First-principles data

r2SCAN shifted to the HSE06 gap predicts that monoclinic Sr₂CdWO₆ has a refractive index at 589 nm at 8° to the c axis of 2.11, an index of refraction at 589 nm approximately perpendicular to the bc-plane of 2.12 and a RI at 589 nm (along b) of 2.13.